r2SCAN+rVV10 gives lanthanum-doped Hf0.5Zr0.5O2 in the polar Pca2_1 phase, La on 6.25% of cation sites with compensating V_O on 1.56% of O sites ((001)-oriented film at 0% epitaxial strain, biaxial, one Hf15Zr15La2O63 special quasirandom structure, uniform switching in which polar layers become spacers and vice versa) (remark: this method missed its lab check; real films switch at far lower fields) a homogeneous-switching coercive field from the path's steepest slope, forward of 11.4 MV/cm and an intrinsic E_c from the steepest slope of the path (backward) of 5.5 MV/cm. ωB97X-D3(BJ) gives the gas-phase insertion MoOF4 + SiH2 → MoO(SiH2F)F3 a length of the reacting Mo–F bond in the first reactant of 1.84 Å, a Mayer bond order of the reacting Mo-F bond in the first reactant of 0.90 and a q(Mo) (Hirshfeld, reactant 1) of 1.13 e. DFT (PBEsol) predicts that perovskite SrTiO3 with 1 Sc and 1 Ta both substituting for Ti per 4 formula units (minimum-energy configuration among those sampled, fully optimized, P1 symmetry, a ≤ b ≤ c in pseudocubic notation, monodomain, clamped-cell response at 0 K) (remark: the same calculation in r2SCAN+rVV10 missed its lab check; a very soft mode makes the permittivity uncertain along one axis; functionals disagree over twofold along one direction; functionals disagree on how polar it is; the cell is polar, so this may be a frozen ferroelectric's response; omits the quantum motion that keeps real SrTiO3 non-polar) has an average static permittivity ⟨ε_s⟩ of 77.2, an ε_s along a of 70.8, a total (electronic + ionic) dielectric constant along b of 84.0 and a static dielectric constant along c of 76.7. r2SCAN+rVV10 gives the reaction Ge2H6(g) → Ge2H5* + H* (dissociative adsorption) at two bonded surface atoms (bare Si and bare Si) on Si(110) with H termination away from the reaction site (A = 1.25 nm² per surface cell) (remark: not checked against measurements) an adsorption energy of the reactant before it reacts (negative values mean binding) of -0.54 eV and a ΔE_rxn from the separated reactants to the product, at the most favourable site found of -2.65 eV. B2GP-PLYP-D3(BJ)//ωB97X-D3(BJ) gives F⁻ formation from gaseous C3F3 by electron-induced ion-pair dissociation, leaving CFCCF⁺ (parent molecule: trifluoropropargyl radical) (remark: not checked against measurements) a thermodynamic threshold energy at 0 K of 10.07 eV. DFT (r2SCAN) predicts that an O atom (bonded to 1 In, 1 Ga and 1 Zn; 2.74 Å from the defect) at an O vacancy holding one H (charge -1; as H on metal; the missing O was bonded to 2 In and 1 Ga; nearest metals Ga at 2.0 Å, In at 2.6 Å, In at 2.9 Å, Ga at 2.9 Å and Zn at 3.3 Å) in low-density amorphous InGaZnO4 (5.53 g/cm³) (remark: not checked against measurements; a learned potential made the glass; metals trap two of the electrons, and in HSE06 such forms are almost never as stable as charge +1; without the cell's charged background, about 0.2 eV higher per unit of positive charge; with the core hole its sign may differ) has an O 1s XPS binding energy shift (initial-state approximation) referenced to the mean of all O sites in the defect-free film of -0.72 eV and an O 1s BE shift (initial state only, same atom, defective minus pristine) of -0.07 eV. r2SCAN on r2SCAN+rVV10 geometries gives a C atom (in C2H5; bonded to 3 H and C) of reacted AlEt3 (split into C4H10Al (on O) and C2H5 (on Mo)) on half-monolayer (2×1) phase of O in triply coordinated sites on Mo(110) (areal coverage of 0.89 per square nanometer) (remark: other products may be lower) a Q_Bader of C (ground state) of -0.04 e, a Bader charge on C in the core-hole state, including the charge of the hole of -1.12 e and an increase in the adsorbate's Bader electron population with the core hole (an overestimate of the charge transfer) of 0.46. HSE06 ΔSCF on r2SCAN+rVV10 geometries predicts that a surface Hf atom (bonded to 4 O, and to O of the adsorbate; 0.8 Å below the adsorbate-free surface's top heavy atom) beside intact adsorbed MoO2Cl2 on bare monoclinic HfO2(001) (coverage 0.95 per nm²) (remark: its lab check passed, but had no case like this; the surface is metastable, as it has a lower form; partly dissociated, with a bond stretched by over 18%; its calibration, in a metal, may not carry over; at best metastable, as a reacted form is lower; a bond of the surface opens; less sure for a transition metal in a compound) has a Hf 4f7/2 binding energy (referenced to the vacuum level of the adsorbate-free surface, calibrated to one measured line) of 21.98 eV. ωB97M-V//ωB97X-D3(BJ) predicts that the gas-phase dissociation SnHEt → SnEt + H (remark: not checked against measurements) has a bond cleavage energy at 0 K of 2.61 eV. HSE06 on r2SCAN geometries gives an O atom (neighbours Ga at 1.82 Å (which has 3 O), Zn at 1.93 Å (4 O), In at 2.08 Å (5 O); 2.62 Å from the defect) at an O vacancy holding one H (charge +1; as H on metal; the missing O was bonded to 1 In and 2 Ga; nearest metals Ga at 1.8 Å, In at 1.9 Å, Ga at 2.2 Å, Ga at 3.6 Å and Ga at 3.7 Å) in amorphous mixed oxide of indium, gallium and zinc in the atomic proportions 1:2:1 (remark: such values missed their lab check; a learned potential made the glass; includes a lasting rearrangement of the glass) a C_Q (e²qQ/h) of ¹⁷O of 6.21 MHz and an electric field gradient asymmetry parameter of 0.78. r2SCAN+rVV10 gives a free-standing (001) film of 4 cation layers cut from non-polar orthorhombic (Pbcn) ZrO2 (indexed on a 5.0 × 5.6 × 5.2 Å cell, bare) (remark: not checked against measurements; the Pbcn crystal isn't quite a minimum; the film left that phase as it relaxed, and what it became depends on the search) a surface excess stress per side of the slab, parallel to the 5.03 Å cell axis (negative if compressive) of -0.44 N/m, a half the slab's total excess 2D stress perpendicular to the 5.03 Å lattice vector (tensile positive) of 4.75 N/m and a magnitude of the excess shear force per unit length per face along the 5.03 Å cell edge of 4.33 N/m. ωB97M-V with measured sublimation enthalpies predicts that the reaction RhCp(CO)2(g) + 5 O2(g) → Rh(s) + 5 CO2(g) + 2 CO(g) + 5/2 H2(g) (remark: this method missed its lab check) has a Δ_rH(298 K) of -20.94 eV. B3LYP-D4/C-PCM with 12 explicit outer waters predicts that Cu(C3H2O4)2(H2O)²⁻ (aq) (square pyramidal, doublet, ligand bound by 4 carboxyl O; ligand, in any protonation state: malonate) has an average Cu–O bond distance for coordinated carboxy groups of 1.971 Å, a mean bond length ⟨Cu–O_w⟩ of 2.296 Å, a hydrogen-bond number N_HB (donor: solute, acceptor: outer waters) of 2 and a number of H-bonds accepted from outer-shell waters of 9. PBEsol (partly with r2SCAN force constants) + T-matrix and Boltzmann transport gives interstitial Fe in wurtzite AlN (P63mc) (neutral, 2 unpaired electrons, 1e20 defects/cm³, averaged over directions) (remark: the same calculation in r2SCAN missed its lab check; leaves out scattering by the defect's spin or reorientation) a phonon heat conductivity at a temperature of 200 K of 172 W m⁻¹ K⁻¹, a phonon heat conductivity at a temperature of 400 K of 97.8 W m⁻¹ K⁻¹ and a phonon heat conductivity at a temperature of 600 K of 70.9 W m⁻¹ K⁻¹. rev-vdW-DF2//r2SCAN+rVV10 predicts that the reaction O-H* + Hf(OiPr)4 → O-Hf(OiPr)3* + iPrOH (Hf(OiPr)4 = tetraisopropoxohafnium) at a full inhibitor layer of acetic acid (bound by AcOH + OH* → C2H3O2* + H2O; 3.4 per nm²), less one molecule per cell, on amorphous SiO2 film surface with an areal OH density of 4.1/nm² (A = 1.45 nm² per cell) (remark: not checked against measurements; one patch of a glass that a learned potential made; the slab has a lower form) has an energy of the adsorbed products relative to the separated reactants of -1.56 eV. ωB97M-V//r2SCAN+rVV10 with a CCSD(T) cluster correction predicts that the reaction H2(g) + Cl* → H* + HCl(g) (exchange with a surface group; the two bonds swap partners) at a surface Ge atom on Ge(001)-(2×1):Cl (A = 2.56 nm² per surface cell) (remark: not checked against measurements) has an adsorption energy of the reactant before it reacts (negative values mean binding) of -0.04 eV, an energy of the separated products relative to the separated reactants of 0.43 eV, a reaction energy from separated reactants to adsorbed products, before desorption of 0.29 eV and a product desorption energy of 0.13 eV.